21R hexagonal perovskite Ba7Ca2Mn5O20 by r2SCAN+U -> ∂Eg/∂p -10.5 meV/GPa, theoretical band gap volume deformation potential 1.00 eV, theoretical V(∂Eg^dir/∂V) 1.34 eV, d ln M/d ln V 0.24, bulk modulus under hydrostatic loading 95.1 GPa
ScVRu [Cmcm, no. 63] by r2SCAN -> Fermi-level DOS projected onto Sc 3d orbitals (per eV per Sc atom) 0.32, Fermi-level DOS projected onto V 3d orbitals (per eV per V atom) 1.01, Fermi-level DOS projected onto Ru 4d orbitals (per eV per Ru atom) 0.28
LaAg2 [P6/mmm] by r2SCAN -> Drude plasma energy ħΩ_p 4.75 eV, square root of the mean-square Fermi velocity 5.32 ×10⁵ m/s, figure of merit ρ0λ 12.5 ×10⁻¹⁶ Ω m², lowest plasma frequency ωp 3.96 eV, ωp,max 5.10 eV, electrical resistivity times electron mean free path (ρ·λ) for transport along the best axis 11.0 ×10⁻¹⁶ Ω m²
Ra2PtCmO6 [Fm-3m, no. 225] by r2SCAN -> site-resolved magnetic moment (Pt) -0.19 μB, local magnetic moment on Cm 6.04 μB, site-resolved magnetic moment (O) -0.06 μB